SnZrBr₆ in C2/m by HISS+SOC (remark: doubtful) => electron effective mass m* 0.97 m0
BaMg₂Ag₂Ga₂ in R-3m by PBEsol (remark: without LO-TO splitting) => highest optical phonon frequency at Γ 263 cm-1
Mn₃CuAl₄ in P4/mmm, neutral missing aluminum atom (V(Al)) (next to 4 Al, 4 Cu and 4 Mn), simulation box of 32 atoms by r2SCAN => electronic density of states near the Fermi level (within about 0.4 eV) 0.471 states/eV per atom, spin polarization near the Fermi level -26.78 %, cell spin magnetic moment 33.67 Bohr magnetons, maximum local spin moment 3.114 Bohr magnetons
Na3PuO4 in Fmmm by PBEsol+SOC (remark: doubtful: the moment doesn't fit the electron count, so bands are partly filled on this k-mesh) => maximum local spin moment 2.822 Bohr magnetons, max. abs. orbital moment on a single atom 1.679 Bohr magnetons
Ta2S3 in P6322, Hf substituting for Ta (site 1 of 3), 1 in 24 by HSE06 => electronic density of states near the Fermi level (within about 0.4 eV) 0.376 states/eV per atom
CaPt₄Ge₂ in P4₂/mnm, (001)-oriented surface, 5.9 Å slab by r2SCAN+SOC => computed E_g 0.00 eV
GaAl₂PSb₂ in Imm2 by N12-SX => computed E_g 1.22 eV
TaSi₂ in P3₁12, palladium on the tantalum site (Pd(Ta)), 1 out of 9 by LDA => electronic density of states near the Fermi level (within about 0.4 eV) 0.307 states/eV per atom
hexagonal WC in P-6m2, Si substituting for C, 25% Si by optB88-vdW => electronic density of states near the Fermi level (within about 0.4 eV) 0.266 states/eV per atom
Sn₅Si₄Ge in Cm by mBEEF (remark: doubtful: it includes the strain energy of another functional's geometry) => SnGe–SnSi mixing energy (Cm endmembers as reference) 7.982 meV atom⁻¹
Co₂NiCuAl₄ in Pmm2, rhodium on the cobalt site (Rh(Co)) (site 1 of 2), 1 out of 8 by PBEsol => electronic density of states near the Fermi level (within about 0.4 eV) 0.408 states/eV per atom
MgPd₃P, slab cut parallel to the (010) plane, ≈8-Å-thick layer with the outermost Mg substituted by Hg, indices in the ordered crystal's lattice basis by HISS+SOC => vacuum work function 4.75 eV
η2-AlCu in C2/m, germanium on the copper site (Ge(Cu)) (site 3 of 3), 1 out of 15 by BEEF-vdW => electronic density of states near the Fermi level (within about 0.4 eV) 0.254 states/eV per atom
Cr₁₂AlGaGe₂ in Fm-3 by r2SCAN => computed E_g 0.00 eV
tetragonal Zn₂TiO₄, iron on the titanium site (Fe(Ti)), 1 out of 4 by WC => cell spin magnetic moment 2 Bohr magnetons, maximum local spin moment 1.791 Bohr magnetons
Ti₂Pd₂Ag in P4/mbm, (100)-oriented surface, 7.4 Å slab by r2SCAN => vacuum work function 4.01 eV
Sr3Au2Sn in P4/mmm, (110) surface, 5.4 Å film by r2SCAN (remark: doubtful) => electronic density of states near the Fermi level (within about 0.2 eV) 0.614 states/eV per atom
MgPdAu6 in I4/mmm, (100) surface, 6.0 Å film by HSE06 => electronic density of states near the Fermi level (within about 0.2 eV) 0.304 states/eV per atom
ZrCl₂ in Fmm2 by rVV10 => length of lattice vector a 3.433 Å, lattice parameter b 13.05 Å, c lattice constant 5.924 Å, theoretical density 4.057 g/cm3, mean NN distance 2.630 Å, average distance from Zr to its 6 nearest neighbors 2.631 Å
Na₄C₄PN₃ in Fmm2 by PBEsol => atomic volume 17.7 Å^3/atom
Mg3PdAu in Cmcm, (110) surface, 9.0 Å film by TM (remark: doubtful: it includes the strain energy of another functional's geometry) => surface formation energy 1.33 J m-2
CoPdNi₅ in R3m, (11-20)-oriented surface, 5.0 Å slab by r2SCAN => electronic density of states near the Fermi level (within about 0.2 eV) 0.892 states/eV per atom, spin polarization near the Fermi level -59.02 %, maximum local spin moment 2.098 Bohr magnetons
MgAg₂SiTe₄ in I-42m, (100)-oriented surface, 9.4 Å slab by r2SCAN (remark: doubtful: the cells may differ in a second way, such as a distortion that only some of them made, so their differences needn't come from the stated change) => surface formation energy 0.58 J m-2
Rb₂MgSnTe₄ in I-42m by LDA => atomic volume 33.4 Å^3/atom